DFT results

When ordered Mg$_{0.5}$Hg$_{0.5}$B$_{2}$C$_{2}$ (space group P2/m) is calculated with DFT-PBE, the D$_{calc}$ is 4.177 g/cm³, the avg. NN distance r$_{NN}$ is 1.761 Å, the lattice parameter a is 4.628 Å, the cell length b is 2.743 Å, the c lattice constant is 10.04 Å and the conventional unit-cell parameter β is 99.53 °.